Compound  Functional  Nearest-neighbour distance to Rh at the foot of the step [Å]  Bader charge at the step's foot [e]  Magnitude of the Hirshfeld spin moment at the step's foot [μB]
a single Pd adatom at an A step (with a square microfacet) of Rh(111)  PBEsol  2.59  -0.07  0.00